DFT results

## Co(C₅H₇O₂)(H₂O)₄⁺ (aq), octahedral, quartet, ligand bound by 2 carbonyl O; ligand, in any protonation state: acetylacetonate
B3LYP-D4/C-PCM with 12 explicit outer waters results
mean bond length from Co to the ligand's carbonyl O: 2.054 Å
⟨r(Co–OH2)⟩: 2.160 Å
number of solute–H···OH₂ hydrogen bonds to the outer waters: 8
n_HB accepted from outer-shell waters: 4